DFT results

| Compound | Space group | Case | measured | Theory | Remark | Formation energy [eV/atom] |
|---|---|---|---|---|---|---|
| monoclinic W3Zr4MoSi8 | Pm | - | - | LDA | - | -0.49 |
| Mg3Si2GeSb6 | P31m | - | - | PBEsol | - | 0.11 |
| monoclinic Ga2AlN3 | C2/m | - | - | r2SCAN+SOC | doubtful: it includes the strain energy of another functional's geometry | -0.58 |
| alpha-cristobalite SiO2 | - | - | formation enthalpy = -909 kJ/mol (α-cristobalite, 298 K) | PBE+D3 | - | -2.80 |
| cubic HfIn3N4 | Pm-3m | - | - | PET-OMAD-S (machine-learned potential) | - | -0.28 |
| tetragonal Mn9PtNi2 | P4/mmm | - | - | PBEsol | not the ground state; doubtful | -0.01 |
| trigonal Pb6S5Te | P3m1 | - | - | r2SCAN | doubtful: it includes the strain energy of another functional's geometry | -0.50 |
| W2SSeTe2 | P3m1 | - | - | LDA | doubtful: it includes the strain energy of another functional's geometry | -0.40 |
| monoclinic PtPdNi2Si4 | Pm | - | - | r2SCAN | doubtful: it includes the strain energy of another functional's geometry | -0.53 |
| trigonal InAlPSb | P3m1 | - | - | MACE-MPA-0 (machine-learned potential) | - | -0.24 |
| rhombohedral TlCu3O2 | R-3m | - | - | PBEsol | doubtful | -0.39 |
| orthorhombic TiIrO4 | Cmmm | - | - | LDA | doubtful: it includes the strain energy of another functional's geometry | -2.25 |
| monoclinic InGaP2 | Cm | - | - | r2SCAN | doubtful: it includes the strain energy of another functional's geometry | -0.41 |
| Ta3WSi8 | Immm | - | - | LDA | doubtful: it includes the strain energy of another functional's geometry | -0.49 |
| orthorhombic Hf3TiO8 | Amm2 | - | - | PBE | - | -3.34 |
| cubic Sc3InN4 | Pm-3m | - | - | r2SCAN | - | -1.58 |
| tetragonal SrAu2As2 | P4/nmm | - | - | WC | doubtful: it includes the strain energy of another functional's geometry | -0.52 |
| rhombohedral W3Mo3Co7 | R3m | - | - | r2SCAN | doubtful | 0.07 |
| orthorhombic WMo2VS8 | Pmm2 | - | - | PBE | doubtful: it includes the strain energy of another functional's geometry | -0.87 |
| rhombohedral ScYO3 | R3c | - | - | LDA | doubtful: it includes the strain energy of another functional's geometry | -3.90 |
| TiWCo4 | F-43m | - | - | PBEsol | - | -0.16 |
| tetragonal NiRu2Zn | P4/mmm | - | - | MACE-MPA-0 (machine-learned potential) | - | 0.20 |
| rhombohedral ZrWMoC2 | R3m | - | - | PET-OMat-S (machine-learned potential) | - | -0.24 |
| orthorhombic Lu3VO7 | C2221 | - | - | PBE+U | - | -3.58 |
| rhombohedral NaBe2BO3F2 | R32 | - | - | revPBE+D3(BJ) | doubtful: it includes the strain energy of another functional's geometry | -2.69 |
| cubic GeSe | F-43m | - | GeSe (Pnma): formation enthalpy = -50.3 kJ/mol, or -0.26066 eV/atom (298.15 K) | MACE-MPA-0 (machine-learned potential) | doubtful: it includes the strain energy of another functional's geometry | -0.01 |
| NbTe2 | - | sheet | - | SevenNet-l3i5 (machine-learned potential) | - | -0.44 |
| trigonal CrTaS2Se2 | P3m1 | - | - | r2SCAN+rVV10 | - | -0.78 |
| orthorhombic Au4PbSiP4 | Amm2 | - | - | PBE | doubtful: it includes the strain energy of another functional's geometry | -0.01 |
| tetragonal SnGeSe4 | P-421m | - | - | MACE-MPA-0+D3(BJ) (machine-learned potential) | - | -0.09 |
| monoclinic TiMoS3 | P21/m | - | - | PBEsol | - | -1.20 |
| hexagonal PbCdSe2 | P-6m2 | - | - | rVV10 | - | -0.30 |